DFT results

compound & space group & system & functional & result \\
\hline
Na3IrCl6 & P2_1/c & iridium-193 Mössbauer spectra & r2SCAN & Mössbauer quadrupole splitting of iridium -0.20 mm/s; electric field gradient Vzz at Ir -1.21 ×10²¹ V/m²; Ir quadrupolar asymmetry parameter ηQ 0.63 \\
RbCoIrS3 & P21/m & 193Ir Mössbauer spectrum & r2SCAN & Mössbauer quadrupole splitting of iridium 0.74 mm/s; electric field gradient Vzz at Ir 4.22 ×10²¹ V/m²; Ir quadrupolar asymmetry parameter ηQ 0.91 \\
SrCa3IrO6 & C2 & 193Ir Mössbauer spectrum & r2SCAN & Mössbauer quadrupole splitting of iridium -5.07 mm/s; electric field gradient Vzz at Ir -29.8 ×10²¹ V/m²; Ir quadrupolar asymmetry parameter ηQ 0.80 \\
ScAu4Zn3 & P4/mmm & gold-197 Mössbauer spectra & r2SCAN & Mössbauer quadrupole splitting of gold -0.06 mm/s \\